First-principles data

Crystal, Space group, Functional, V/N [Å³ per atom]
AlW2, P42/mnm, r2SCAN, 15.2